Simulation summary

| Crystal | Case | Functional | Remark | Quadrupole coupling C_Q of ¹¹⁵In [MHz] |
|---|---|---|---|---|
| reduced-density amorphous InGaZnO$_{4}$ (ρ = 5.53 g cm⁻³) | In atom (bonded to 6 O at 2.09 to 2.41 Å), melt-quench model no. 2, without defects | LAK on r2SCAN geometries | such values missed their lab check, which had only other elements; a learned potential made the glass | 52 |